Crystal	Space group	System	Functional	Remark	Result
PtBaSi	P2$_{1}$3, no. 198	gold atom occupying a platinum lattice site, on 1 of 8 sublattice sites	GGA-PBE	-	mean density of states in a window of roughly ±0.4 eV centred on E$_{F}$ 0.266 states/eV per atom
ordered Hf$_{0.5}$Zr$_{0.25}$Ti$_{0.25}$Te$_{2}$	P2/m, no. 10	-	GGA-PBE	doubtful: the average over energy may be far from the value at the Fermi level itself, and can even change the other way	mean density of states in a window of roughly ±0.4 eV centred on E$_{F}$ 0.352 states/eV per atom
Pd (palladium)	Fm$\bar{3}$m, no. 225	-	r²SCAN	doubtful	mean density of states in a window of roughly ±0.4 eV centred on E$_{F}$ 1.580 states/eV per atom
Si$_{7}$C	P$\bar{4}$3m, no. 215	nitrogen atom occupying a silicon lattice site (next to 1 C), on 1 of 28 sublattice sites	GGA-PBEsol	-	mean density of states in a window of roughly ±0.4 eV centred on E$_{F}$ 0.142 states/eV per atom
Zr$_{2}$Hf$_{2}$C$_{3}$N	R$\bar{3}$m, no. 166	-	GGA-PBEsol	-	mean density of states in a window of roughly ±0.4 eV centred on E$_{F}$ 0.155 states/eV per atom
Ag2CuAl3	P3m1	In substituting for Al (next to 3 Ag and 9 Al), 1 in 12	GGA-PBE	-	mean density of states in a window of roughly ±0.4 eV centred on E$_{F}$ 0.315 states/eV per atom
TiPdSi2	P21/m	-	r²SCAN	doubtful: the average over energy may be far from the value at the Fermi level itself, and can even change the other way	mean density of states in a window of roughly ±0.4 eV centred on E$_{F}$ 0.367 states/eV per atom
PtIrMo$_{6}$	Pm$\bar{3}$, no. 200	nickel atom occupying a platinum lattice site, on 1 of 4 sublattice sites	r²SCAN	doubtful: the average over energy may be far from the value at the Fermi level itself, and can even change the other way	mean density of states in a window of roughly ±0.4 eV centred on E$_{F}$ 1.032 states/eV per atom
rock-salt zirconium nitride	Fm$\bar{3}$m, no. 225	neutral zirconium monovacancy, supercell of 54 atoms	GGA-PBE	-	mean density of states in a window of roughly ±0.4 eV centred on E$_{F}$ 0.289 states/eV per atom
Ni$_{3}$Co$_{3}$Fe$_{2}$	P$\bar{4}$m2, no. 115	palladium atom occupying a nickel lattice site (next to 4 Co, 4 Fe and 4 Ni), x_Pd = 16.7%	GGA-PBE	-	mean density of states in a window of roughly ±0.4 eV centred on E$_{F}$ 0.868 states/eV per atom; spin polarization P close to the Fermi level -55.94 %; total magnetic moment per cell 24.3 μ_B; max. atomic spin moment m$_{s}$ 2.850 μ_B
Al$_{4}$Cu$_{3}$	C2/m, no. 12	neutral aluminum-on-copper antisite defect (next to 7 Al and 5 Cu), supercell of 35 atoms	GGA-PBE	-	mean density of states in a window of roughly ±0.4 eV centred on E$_{F}$ 0.342 states/eV per atom
TiVSi4	P21/m	Mo substituting for V, 1 in 4	GGA-PBEsol	-	mean density of states in a window of roughly ±0.4 eV centred on E$_{F}$ 0.498 states/eV per atom